Computed values

PET-OMAD-S (machine-learned potential) predicts that a neutral Mo vacancy (site 5 of 6) in NbMo11Al4 (space group Amm2) (32-atom cell, from the pure elements) has an E_f of 3.39 eV.
LDA gives a neutral vacancy on the Ga sublattice (V_Ga) (next to 5 Ga, 2 La and 5 Zn) in LaZn₅Ga₇ (space group C2, monoclinic) (26-atom cell, from the pure elements) (remark: doubtful: it includes the strain energy of another functional's geometry) an E_f of 0.13 eV.
PBEsol predicts that neutral antisite Ag on the Sn sublattice (Ag_Sn) in Ag₂SnSb (space group P2₁/m, monoclinic) (32-atom cell, from the pure elements) has an E_f of 0.44 eV.
r2SCAN gives a neutral vacancy on the Pd sublattice (V_Pd) (8-fold site) in LaPd₂Al₄Si (space group P4/nmm, tetragonal) (32-atom cell, from the pure elements) an E_f of 3.26 eV.
r2SCAN gives neutral antisite Ta on the Ti sublattice (Ta_Ti) (next to 8 Al and 4 Ti) in Ti₄TaAl₅ (space group P2/m, monoclinic) (30-atom cell, from the pure elements) an E_f of 0.29 eV.
rVV10 predicts that a neutral vacancy on the Te sublattice (V_Te) (site 1 of 3) in a sheet of PtPdTe₃Se (24-atom cell, from the pure elements) has an E_f of 1.28 eV.
HSE06 predicts that neutral antisite Al on the Co sublattice (Al_Co) in Hf₃RhCo₂Al₃ (space group P31m, trigonal) (27-atom cell, from the pure elements) (remark: doubtful: it includes the strain energy of another functional's geometry) has an E_f of -0.47 eV.
PBEsol predicts that a neutral vacancy on the Rb sublattice (V_Rb) in Rb₂KMnF₆ (space group I4/m, tetragonal) (30-atom cell, from the pure elements) has an E_f of 3.08 eV.
PBEsol predicts that a neutral vacancy on the Zn sublattice (V_Zn) (site 3 of 7) in Au₃Zn₁₃ (space group Amm2, orthorhombic) (32-atom cell, Au-rich) has an E_f of 0.21 eV.
r2SCAN+D3(BJ)-ATM predicts that neutral antisite Pd on the Pt sublattice (Pd_Pt) in BaPt₄Pd₈ (space group C2/m, monoclinic) (26-atom cell, from the pure elements) has an E_f of 0.27 eV.
LDA predicts that a neutral As-on-Mo antisite (site 1 of 2) in K2Mo3As3 (space group P-6m2) (32-atom cell, from the pure elements) (remark: doubtful: it includes the strain energy of another functional's geometry) has an E_f of 1.25 eV.
PBEsol gives a neutral Se-on-Ge antisite in Cu2MnGeSe4 (space group I-42m) (32-atom cell, from the pure elements) an E_f of 1.70 eV.
HSE06 predicts that a neutral vacancy on the Si sublattice (V_Si) (next to 2 Ir, 5 Ni and 6 Si) in IrNi₃Si₄ (space group R3, rhombohedral) (32-atom cell, from the pure elements) (remark: doubtful: it includes the strain energy of another functional's geometry) has an E_f of -0.19 eV.
PBEsol gives neutral antisite Ga on the P sublattice (Ga_P) (site 4 of 4) in GaAl₆P₄As₃ (space group R3m, rhombohedral) (42-atom cell, from the pure elements) an E_f of 3.44 eV.
BEEF-vdW gives a neutral vacancy on the Ti sublattice (V_Ti) in TiCo (space group Pnma, orthorhombic) (32-atom cell, Co-rich) (remark: doubtful: it includes the strain energy of another functional's geometry) an E_f of 2.01 eV.
HSE06 predicts that neutral antisite C on the N sublattice (C_N) (site 3 of 5) in Hf₄Ti₂CN₅ (space group P1, triclinic) (24-atom cell, from the pure elements) (remark: doubtful: it includes the strain energy of another functional's geometry) has an E_f of 1.09 eV.
HSE06 predicts that a neutral Cs-on-K antisite in CsKIn2Pb2 (space group P4mm) (24-atom cell, from the pure elements) (remark: doubtful: it includes the strain energy of another functional's geometry) has an E_f of -0.03 eV.
HSE06 gives a neutral vacancy on the O sublattice (V_O) (4-fold site) in Sc₆ReO₁₂ (space group R-3, rhombohedral) (38-atom cell, from the pure elements) an E_f of 3.50 eV.
r2SCAN+rVV10+SOC predicts that neutral antisite vanadium on the Ta sublattice (site 2 of 3) in VTaC₂ (space group P4mm, tetragonal) (48-atom cell, from the pure elements) (remark: doubtful: it includes the strain energy of another functional's geometry) has an E_f of 0.32 eV.
PET-OMat-S (machine-learned potential) gives a neutral vacancy on the Se sublattice (V_Se) (site 2 of 4) in InGa₇Se₄S₄ (space group Pm, monoclinic) (32-atom cell, from the pure elements) (remark: doubtful: it includes the strain energy of another functional's geometry) an E_f of 2.36 eV.
HSE06 gives a neutral vacancy on the Sb sublattice (V_Sb) in Sr₄Bi₂Sb (space group I-42d, tetragonal) (28-atom cell, from the pure elements) (remark: doubtful: it includes the strain energy of another functional's geometry) an E_f of 0.32 eV.
MACE-MPA-0 (machine-learned potential) predicts that a neutral vacancy on the In sublattice (V_In) in Hf₃Ti₂In₃ (space group P6₃/mcm, hexagonal) (32-atom cell, from the pure elements) has an E_f of 2.41 eV.
PET-OMAD-S (machine-learned potential) gives a neutral vacancy on the In sublattice (V_In) in Rh₂ZnIn₂ (space group P4/mbm, tetragonal) (30-atom cell, from the pure elements) an E_f of 2.23 eV.
PBEsol gives a neutral Ag-on-Co antisite (next to 5 Ag, 2 Co and 5 Cu) in Co2Ag3Cu2 (space group Cm) (35-atom cell, from the pure elements) an E_f of -0.62 eV.
r2SCAN gives a neutral vacancy on the Rb sublattice (V_Rb) in RbK₄CuO₂Se (space group P4/mmm, tetragonal) (36-atom cell, from the pure elements) (remark: doubtful: it includes the strain energy of another functional's geometry) an E_f of 1.71 eV.
r2SCAN+D3(BJ) predicts that a neutral vacancy on the W sublattice (V_W) (site 1 of 3) in NbW₃S₇Se (space group P3m1, trigonal) (36-atom cell, from the pure elements) has an E_f of 5.64 eV.
r2SCAN+SOC gives a neutral vacancy on the Au sublattice (V_Au) (10-fold site) in Sr₂Au₆Ge₃ (space group P31m, trigonal) (33-atom cell, from the pure elements) (remark: doubtful: it includes the strain energy of another functional's geometry) an E_f of 0.76 eV.
PBEsol predicts that a neutral vacancy on the Al sublattice (V_Al) (next to 6 Al, 3 Nb and 3 Zr) in Zr₃NbAl₂C₂ (space group P3m1, trigonal) (32-atom cell, from the pure elements) has an E_f of 3.14 eV.
r2SCAN+SOC predicts that a neutral vacancy on the Nb sublattice (V_Nb) (next to 12 Nb and 2 Ru) in Nb₄Ru (space group P-1, triclinic) (35-atom cell, Ru-rich) (remark: doubtful: it includes the strain energy of another functional's geometry) has an E_f of 3.15 eV.
LDA predicts that neutral antisite Hg on the Te sublattice (Hg_Te) (site 4 of 6) in Hg₇SeTe₆ (space group Cm, monoclinic) (42-atom cell, from the pure elements) (remark: doubtful: it includes the strain energy of another functional's geometry) has an E_f of 1.61 eV.
PET-OMat-S+D3(BJ) (machine-learned potential) predicts that neutral antisite Se on the Ga sublattice (Se_Ga) (next to 1 Ga and 3 Se) in Ga₂SeS (space group R3m, rhombohedral) (28-atom cell, from the pure elements) has an E_f of 2.76 eV.
MS0 predicts that a neutral native La interstitial (Laᵢ) in LaN₂ (space group I4/mmm, tetragonal) (24-atom cell, La-rich) has an E_f of 4.65 eV.